Calculated properties

Within r2SCAN+U (on a learned potential's structures, which DFT didn't relax again where its forces were small, with any size correction from that potential's own relaxations), nickel palladium fluoride (NiPdF6) (R-3) (remark: here with no correction for the supercell's size) is found to have a migration barrier Em for 3D F diffusion by the vacancy mechanism of 1.45 eV.

Within r2SCAN (on a learned potential's structures, which DFT didn't relax again where its forces were small, with any size correction from that potential's own relaxations), barium tin fluoride (BaSnF6) (R-3) (ion: F, by: vacancy, directions: 3) is found to have a migration barrier Em for 3D F diffusion by the vacancy mechanism of 0.35 eV.

nickel tin fluoride (NiSn2F6) (Pa-3) (ion: F, by: vacancy, directions: 3) was studied in r2SCAN+U (on a learned potential's structures, which DFT didn't relax again where its forces were small, with any size correction from that potential's own relaxations), where its migration barrier Em for 3D F diffusion by the vacancy mechanism equals 0.48 eV.